formula, space group, system, theory, result
Hg₅CdSe₂Te₄, "Cm, #8", "neutral Te antisite on the Se site (next to 4 Hg), 36-atom cell, chemical potentials of the pure elements", PET-MAD-S 1.6 (machine-learned potential), E_form 0.05 eV
RbScS2, -, "(11-20) film, about 10 Å thick, with K for the outermost Rb", HSE, conduction band minimum below the vacuum level 2.26 eV
SrH₄N₂(001) surface, "I4₁/amd, #141", 10.9-Å-thick slab, PBEsol+D3(BJ), ionization energy 3.95 eV
BaCaSi, Pnma, "(010) surface, 12.5 Å film", r²SCAN, average nearest-neighbor distance 3.090 angstrom; z_max − z_min of the slab's atomic positions 10.73 angstrom; separation of the closest pair of atoms 2.907 angstrom
Al₃Ga₂CuY₃, "P31m, #157", "neutral Y antisite on the Ga site, 27-atom cell, chemical potentials of the pure elements", r²SCAN, E_form 3.90 eV
HfLu₄N₄, "I4/m, #87", -, OFR2, density of states within about 0.4 eV of the Fermi energy 0.343 states/eV per atom
Ni₂Hf₃Si₄, "C2/m, #12", "Ge atom occupying a Si lattice site (3-fold site), 1 of 12 replaced", HSE, density of states within about 0.4 eV of the Fermi energy 0.272 states/eV per atom
1T-TiS₂, "P3̄m1, #164", "Pd atom occupying a Ti lattice site, 1 of 9 replaced", r2SCAN+rVV10, substitution energy 4.22 eV
TlRbS(110) surface, "C2/m, #12", 4.2-Å-thick slab, HISS, ionization energy 4.56 eV
RuRh, -, "(10-11) film, about 9 Å thick ({20-21} on the underlying hexagonal axes)", HISS, vacuum work function 4.60 eV
LiH₂N, -, "neutral H vacancy in a sheet, supercell of 48 atoms", HSEsol, ionization energy 5.22 eV
NiPt₃La₃(100) surface, "Imm2, #44", 10.1-Å-thick slab, HSE, vacuum work function 3.31 eV